Simulation summary

crystal, symmetry, case, theory, remark, result, expt.
γ-TaON, -, (110) surface plane, "HSE06, as a correction to r2SCAN", -, E_vac − EC (HSE06) 3.94 eV; HSE06 ionization potential 7.34 eV, -
Pb₂ZrTiO₆, "I4mm, no. 107", (110) surface plane, "HSE06, as a correction to r2SCAN", -, "E_vac − EC (HSE06) 2.06 eV; IP (HSE06, most stable facet) 5.46 eV", -
CsCuO₂, "Cmcm, no. 63", (110) surface plane, "HSE06, as a correction to r2SCAN", -, "E_vac − EC (HSE06) 1.48 eV; IP (HSE06, most stable facet) 4.50 eV", -
La₃BiO₆, "R3̄, no. 148", (0001) surface plane, "HSE06, as a correction to r2SCAN", -, "E_vac − EC (HSE06) 0.19 eV; IP (HSE06, most stable facet) 4.05 eV", -
Ba3La4O9, R3, (02-21) surface, "HSE06, as a correction to r2SCAN", a learned potential puts a cut that couldn't be used 0.19 J/m² lower, E_vac − EC (HSE06) -0.40 eV; HSE06 ionization potential 4.01 eV, -
perovskite NdCrO₃, -, (121) surface plane, "HSE06, as a correction to r2SCAN", 4f levels left out, E_vac − EC (HSE06) 2.12 eV; HSE06 ionization potential 6.52 eV, -
BaLa₂ZnO₅, "I4/mcm, no. 140", (112) surface plane, "HSE06, as a correction to r2SCAN", about 1.0 eV less on a face of like energy, E_vac − EC (HSE06) 0.83 eV; HSE06 ionization potential 5.49 eV, -
InAlO₃, "P6₃/mmc, no. 194", (101̄0) surface plane, "HSE06, as a correction to r2SCAN", -, E_vac − EC (HSE06) 2.86 eV; HSE06 ionization potential 6.96 eV, -
Zn₂WO₄, "C2/c, no. 15", (010) surface plane, "HSE06, as a correction to r2SCAN+U", -, E_vac − EC (HSE06) 4.03 eV; HSE06 ionization potential 5.91 eV, -
Ga₄TiO₈, "C2/m, no. 12", (201̄) surface plane, "HSE06, as a correction to r2SCAN", -, E_vac − EC (HSE06) 5.59 eV; HSE06 ionization potential 9.86 eV, -
α-ZnP₂O₆, "C2/c, no. 15", (110) surface plane, "HSE06, as a correction to r2SCAN", about 2.3 eV more on a face of like energy, "E_vac − EC (HSE06) 2.16 eV; IP (HSE06, most stable facet) 9.19 eV", -
NaTbSi₂O₆, "P1̄, no. 2", (001) surface plane, "HSE06, as a correction to r2SCAN", 4f levels left out, "E_vac − EC (HSE06) 0.76 eV; IP (HSE06, most stable facet) 6.75 eV", -
La₂OSe₂, "P2₁/c, no. 14", (011) surface plane, "HSE06, as a correction to r2SCAN", -, "E_vac − EC (HSE06) 2.35 eV; IP (HSE06, most stable facet) 5.33 eV", -
Pb₂P₂O₇, "P1̄, no. 2", (001) surface plane, "HSE06, as a correction to r2SCAN", -, E_vac − EC (HSE06) 1.94 eV; HSE06 ionization potential 6.85 eV, -
Hf₂ZrGeO₈, "I4̄2m, no. 121", (001) surface plane, "HSE06, as a correction to r2SCAN", -, E_vac − EC (HSE06) 2.72 eV; HSE06 ionization potential 8.76 eV, -
HfSiO4, I41/amd, (100) surface, "HSE06, as a correction to r2SCAN", -, E_vac − EC (HSE06) 1.88 eV; HSE06 ionization potential 9.12 eV, -
CaCu₂O₄, "I4₁/a, no. 88", (001) surface plane, "HSE06, as a correction to r2SCAN", about 0.8 eV more on a face of like energy; a learned potential puts a cut that couldn't be used 0.13 J/m² lower, "E_vac − EC (HSE06) 4.47 eV; IP (HSE06, most stable facet) 6.74 eV", -
Ca4TbO(BO3)3, Cm, (010) surface, "HSE06, as a correction to r2SCAN", from the mean of two faces 0.7 eV apart; a learned potential puts a cut that couldn't be used 0.31 J/m² lower; 4f levels left out, E_vac − EC (HSE06) 0.71 eV; HSE06 ionization potential 6.94 eV, -
corundum (Al₂O₃), -, (0001) surface plane, "HSE06, as a correction to r2SCAN", about 0.6 eV more on a face of like energy, "E_vac − EC (HSE06) -0.76 eV; IP (HSE06, most stable facet) 7.40 eV", Al2O3 (amorphous): electron affinity = 3 eV
spinel ZnIn₂O₄, "Fd3̄m, no. 227", (100) surface plane, "HSE06, as a correction to r2SCAN", -, E_vac − EC (HSE06) 4.01 eV; HSE06 ionization potential 6.96 eV, -
Y2Mn2O7, Fd-3m, (211) surface, "HSE06, as a correction to r2SCAN", a learned potential puts a cut that couldn't be used 0.44 J/m² lower, E_vac − EC (HSE06) 3.99 eV; HSE06 ionization potential 6.69 eV, -
La₂Hf₂O₇ pyrochlore, -, (110) surface plane, "HSE06, as a correction to r2SCAN", -, E_vac − EC (HSE06) 0.72 eV; HSE06 ionization potential 6.67 eV, -
Pb3V2O8, P21/c, (100) surface, "HSE06, as a correction to r2SCAN", -, E_vac − EC (HSE06) 1.98 eV; HSE06 ionization potential 6.25 eV, -
HoAgTe₂, "P4̄2₁m, no. 113", (001) surface plane, "HSE06, as a correction to r2SCAN", 4f levels left out, "E_vac − EC (HSE06) 3.73 eV; IP (HSE06, most stable facet) 5.18 eV", -